DFT results

ordered Hf<sub>0.5</sub>Zr<sub>0.5</sub>O<sub>2</sub> (No. 164) (applied [1-100]–[11-20] shear of +2.25%) was studied in PBE+D3(BJ), where its average nearest-neighbor distance equals 2.097 Å, its minimum first-shell coordination distance d<sub>min</sub> of Zr equals 2.101 Å and its first-shell Zr bond distance (max.) equals 2.125 Å.

HfZrSnS6 (P3m1) (-1% biaxial strain in the (0001) plane) was studied in PET-OMAD-S+D3(BJ) (machine-learned potential), where its mean atomic volume equals 20.3 Å3/atom.